Calculated properties

PBE gives fcc Li an electronic DOS in a window of about ±0.4 eV centered on the Fermi energy of 0.475 states/eV per atom.

RPBE gives LiMg (P4/mmm) ((1,1) superlattice) an electronic DOS in a window of about ±0.4 eV centered on the Fermi energy of 0.414 states/eV per atom, an unscreened plasma energy averaged over polarisation directions of 6.961 eV, an unscreened plasma energy in the basal plane of 6.947 eV, a c-axis unscreened plasma energy of 6.988 eV, a ρ0λ averaged over transport directions of 10.01 10⁻¹⁶ Ω m² and an in-plane ρ0 × λ (⊥ c) of 10.08 10⁻¹⁶ Ω m².